DFT results

formula & space group & case & theory & remark & magnetization M [Bohr magnetons per atom] \\
\hline
orthorhombic CoNi3Pt3 & Imm2 & - & r²SCAN & - & 0.79 \\
tetragonal CoTi2 & I4/mmm & (101) facet, thickness t = 11.3 Å & BEEF-vdW & - & 0.06 \\
GeMn2 & - & film with its surfaces parallel to the (10-10) planes, roughly 14 Å in thickness, outermost Mn sites occupied by Fe & BLYP & - & 1.49 \\
rhombohedral La2MgMnO6 & R-3 & (11-20) facet, thickness t = 8.2 Å & r²SCAN+rVV10 & - & 0.30 \\
tetragonal CoFeRh2 & I-4m2 & - & DFT-LDA & - & 0.87 \\
hexagonal Co5Ge3 & P63/mcm & (10-11) facet, thickness t = 9.3 Å & HSE & - & 0.93 \\
NiCu3 & - & (001) film, about 13 Å thick ({10-10} on the underlying hexagonal axes), with Fe for the outermost Cu & HSEsol & - & 0.63 \\
tetragonal Al5CoMn4 & P4/mmm & (110) facet, thickness t = 3.9 Å & GGA-PBEsol & - & 1.10 \\
Hf2ZrCo3 & P4/mmm & (110) surface, 4.4 Å film & HSE12s & - & 0.20 \\
monoclinic CuZrF6 (copper(II) hexafluorozirconate) & C2/m & (001) facet, thickness t = 8.3 Å & GGA-PBEsol & - & 0.12 \\
rhombohedral Ca3O12Ru2Zn5 & R32 & - & r²SCAN & - & 0.18 \\
cubic AlFeIrNb & F-43m & (110) facet, thickness t = 4.3 Å & HSE & - & 0.31 \\
cubic MnTe (manganese monotelluride) & F-43m & - & HSE & - & 2.50 \\
Cs2CuMnI3Cl3 & Fmm2 & - & TM & - & 0.40 \\
orthorhombic Ga5Ir6Ni & Immm & - & HSE & - & 0.15 \\
orthorhombic IrF4 (iridium(IV) fluoride) & Fdd2 & (010) facet, thickness t = 16.7 Å & r²SCAN & - & 0.31 \\
tetragonal GdKNaO5Ta & P4/nmm & (100) facet, thickness t = 5.6 Å & r²SCAN & - & 0.78 \\
tetragonal Co5CuGa4 & P4/mmm & (101) facet, thickness t = 11.1 Å & BEEF-vdW & - & 0.23 \\
LiCeCu2P2 & - & (11-20) film, about 8 Å thick & GGA-PBEsol & - & 0.15 \\
BaRuIrO6 & P312 & - & GGA-PBEsol & - & 0.11 \\
monoclinic Ge2NiPd2V & P21/m & (001) facet, thickness t = 14.4 Å & r²SCAN & - & 0.19 \\
monoclinic Au6Mn2Pd3 & C2/m & (001) facet, thickness t = 9.8 Å & r²SCAN & - & 0.89 \\
tetragonal CaFeNP & P4/nmm & (100) facet, thickness t = 3.6 Å & r²SCAN+SOC & - & 0.49 \\
CrMnIrSi & F-43m & - & vdW-DF-cx & doubtful & 0.50 \\